Computed values

magnesium dibromide (MgBr₂) in P3̄m1, no. 164, (0001) surface, outermost layer Br, subsurface Mg, from the bulk band edges by r²SCAN+rVV10 => IP 7.53 eV
Ba₄SrSn₅O₁₅ in P4/mmm, no. 123, (102) surface, outermost layer SnO₂, subsurface BaO, SnO₂, BaO, SnO₂, BaO, SnO₂ and BaO, from the bulk band edges by HSE06 => IP 6.08 eV
Ga2Se5 in C2/m, (001) surface, ending in half a plane of Se over Se and GaSe, from the bulk band edges by r²SCAN+rVV10 => IP 5.65 eV
BaYCuSe₃ in Cmcm, no. 63, (130) surface, outermost layer Cu, subsurface Ba, from the bulk band edges by HSE06 => IP 4.50 eV
Cu₂MgSiSe₂S₂ in C2, no. 5, (100) surface, outermost layer a half-occupied layer of Cu, subsurface SeS, from the bulk band edges by r2SCAN => IP 4.92 eV
Ca₃Al₂N₄ in C2/c, no. 15, (101) surface, outermost layer Al, subsurface N, from the bulk band edges by r2SCAN => IP 3.16 eV
HfVO₄ in I4₁md, no. 109, (110) surface, outermost layer O, subsurface O and HfV, from the bulk band edges by HSE06 => IP 7.36 eV
CdSnAsP in I2₁2₁2₁, no. 24, (110) surface, outermost layer CdSnP₂, subsurface CdSnAs₂, from the bulk band edges by r²SCAN+rVV10 => IP 5.21 eV